Computed values

Within B3LYP-D4/C-PCM, the first transition state in the aqueous cleavage of the Si-O bond of Si(NH2)(OH)2-OSiH3 (a cluster model of silicon oxynitride) by HF2⁻ with NH4⁺ (3 further explicit waters, etchant at 1 mol/L, its parts already together, associative path; at this point: Si-F forms) is found to have a Si–O distance to the leaving group of 1.620 angstrom, an unsigned wavenumber of the imaginary mode of 107 cm-1, a Si-F distance (forming bond) of 2.458 angstrom and a forming bond–leaving group bond angle of 80 deg.
the second intermediate of the SiF3–OSiH3 cluster (modelling SiO2) during acid hydrolysis of its Si–O bond with H3O⁺ in water (1 further explicit water, etchant at 1 mol/L, associative path; at this point: adduct) was studied in B3LYP-D4/C-PCM (remark: a structure keeps a stray imaginary mode), where its Si–O distance to the leaving group equals 1.967 angstrom.
the intermediate in the aqueous cleavage of the Si-O bond of Si(OH)3-OC(O)CH3 (a cluster model of deposited SiO2) by water (3 further explicit waters, in pure water, associative path; at this point: adduct) was studied in B3LYP-D4/C-PCM, where its Si–O distance to the leaving group equals 1.849 angstrom.
Within B3LYP-D4/C-PCM, the second intermediate of the Si(OH)3–OSiH3 cluster (modelling SiO2) during acid hydrolysis of its Si–O bond with H3O⁺ in water (4 further explicit waters, etchant at 1 mol/L, associative path; at this point: adduct) is found to have a Si–O distance to the leaving group of 1.844 angstrom.
Within B3LYP-D4/C-PCM, TS2 (Si–O hydrolysis by H2O, SiO2 model cluster SiF3-OSiH3, aqueous phase) (4 further explicit waters, in pure water, associative path; at this point: H transfer) is found to have a Si–O distance to the leaving group of 1.662 angstrom and an unsigned wavenumber of the imaginary mode of 466 cm-1.
the TS of the protolysis Si(OCH3)4(g) + N2H4(g) → Si(NHNH2)(OCH3)3(g) + CH3OH(g) (along the singlet reaction coordinate) was studied in ωB97X-D3(BJ), where its bond-breaking Si···O distance equals 1.99 angstrom, its Mayer bond order of the breaking Si–O bond equals 0.63, its bond-breaking H···N distance equals 1.28 angstrom, its Mayer bond order of the breaking H–N bond equals 0.48, its Si-N distance (forming bond) equals 1.85 angstrom and its BO_Mayer(Si–N) of the forming bond equals 0.94.
Within B3LYP-D4/C-PCM, the first intermediate in the aqueous cleavage of the Si-O bond of SiF3-OAl(OH)2(H2O) (a cluster model of a silicate of Al) by water (3 further explicit waters, in pure water, associative path; at this point: adduct) is found to have a Si–O distance to the leaving group of 1.616 angstrom.
the first transition state for breaking the Si-O bond of Si(CH3)(OH)2-OSiH3 (SiCOH low-k cluster model) with HF in aqueous solution (1 further explicit water, etchant at 1 mol/L, associative path; at this point: Si-F forms and 2 H transfers) was studied in B3LYP-D4/C-PCM, where its Si–O distance to the leaving group equals 1.718 angstrom, its unsigned wavenumber of the imaginary mode equals 164 cm-1, its Si-F distance (forming bond) equals 1.964 angstrom and its forming bond–leaving group bond angle equals 173 deg.